Simulation summary

[HSE06] m-hafnia, vacancy-Nb pair (Vac(O)–Nb(Hf)), O site, CN = 3 (Hf), d_avg = 2.08 Å, M = 1 μB (q = +2), 0 μB (q = +1): mass-weighted displacement ΔQ between charge states +2 and +1 = 3.50 amu^½ Å, largest atomic displacement between the +2 and +1 charge states = 0.16 angstrom
[DD-r2SCAN] c-silicon, H-Ge pair (H(i)–Ge(Si)), overall spin moment 1 μB when the defect charge is 0, 0 μB when it is -1, metastable arrangement when it is 0 (remark: one charge is never the lowest (negative U)): mass-weighted displacement ΔQ between charge states 0 and -1 = 1.83 amu^½ Å, largest atomic displacement between the 0 and -1 charge states = 0.22 angstrom
[DD-r2SCAN] beta-silicon nitride, vacancy-Ge pair (Vac(N)–Ge(Si)), N site with 3 Si ligands, mean bond length 1.73 Å, net spin moment 1 μB when the charge is 0 and 0 μB when it is -1, metastable geometry at charge -1: mass-weighted displacement ΔQ between charge states 0 and -1 = 2.68 amu^½ Å, largest atomic displacement between the 0 and -1 charge states = 0.26 angstrom
[HSE06] O vacancy near the interface of SiO2 on the ±c polar faces of 4H-SiC, 1.7 Å inside the a-SiO2 layer, measured from interface 2 with the C-face (000-1) of 4H-SiC, site bonded to 2 Si atoms (remark: one site in one model; this method missed its lab check; includes rebonding): mass-weighted displacement ΔQ between charge states +2 and 0 = 10.6 amu^½ Å
[HSE06] InGaZnO4 (IGZO) (P2/m, monoclinic), oxygen–indium divacancy (Vac(O)–Vac(In)), ordered-cation model, In site coordinated by 6 O at 2.19 Å on average and O site by 3 In and 1 Zn at 2.12 Å on average, total magnetization 1 μB (q = 0) and 0 μB (q = -1): mass-weighted displacement ΔQ between charge states 0 and -1 = 2.95 amu^½ Å, largest atomic displacement between the 0 and -1 charge states = 0.18 angstrom
[HISS] alpha-quartz silica, Te-on-O substitution, N↑ − N↓ equivalent to 1 μB at q = +1 and 0 μB at q = 0: mass-weighted displacement ΔQ between charge states +1 and 0 = 2.08 amu^½ Å, largest atomic displacement between the +1 and 0 charge states = 0.15 angstrom
[HSE06] interstitial hydrogen close to the interface of m-HfO2(001) with amorphous SiO2, depth of 1.6 Å in amorphous SiO2 from interface 1, 1 O neighbor(s) in charge state +1, 1 Si neighbor(s) in charge state -1 (remark: one site in one model; includes a wider rearrangement of the stack; this method missed its lab check; includes rebonding): mass-weighted displacement ΔQ between charge states +1 and -1 = 10.0 amu^½ Å
[DD-r2SCAN] bixbyite indium(III) oxide (Ia-3, cubic), Fe-on-In substitution, In site, CN = 6 (O), d_avg = 2.19 Å, M = 4 μB (q = +1), 5 μB (q = 0): mass-weighted displacement ΔQ between charge states +1 and 0 = 2.12 amu^½ Å, largest atomic displacement between the +1 and 0 charge states = 0.14 angstrom
[DD-r2SCAN] 4H-silicon carbide, C self-interstitial, overall spin moment 2 μB when the defect charge is 0, 1 μB when it is -1, metastable arrangement when it is 0: mass-weighted displacement ΔQ between charge states 0 and -1 = 2.31 amu^½ Å, largest atomic displacement between the 0 and -1 charge states = 0.37 angstrom
[HSE06] V_O near the a-HfO2/a-InGaZn4O7 interface, mixed Ga/In/Zn coordination (1/1/2), 1.8 Å inside a-InGaZn4O7 from interface 1 (remark: one site in one model; one charge is only metastable; the glass itself may hold the carrier; not converged with the cell's size; a lower structure may be missing; this method missed its lab check; includes rebonding): mass-weighted displacement ΔQ between charge states +2 and 0 = 14.2 amu^½ Å
[DD-r2SCAN] wurtzite gallium nitride (P63mc, hexagonal), Ga on the N site, N↑ − N↓ equivalent to 2 μB at q = 0 and 1 μB at q = -1: mass-weighted displacement ΔQ between charge states 0 and -1 = 1.76 amu^½ Å, largest atomic displacement between the 0 and -1 charge states = 0.11 angstrom
[DD-r2SCAN] corundum (aluminum oxide), S-on-O substitution, N↑ − N↓ equivalent to 1 μB at q = +5 and 0 μB at q = +4 (remark: it has rearranged away from the named sites; an unsure charge correction): mass-weighted displacement ΔQ between charge states +5 and +4 = 2.24 amu^½ Å, largest atomic displacement between the +5 and +4 charge states = 0.27 angstrom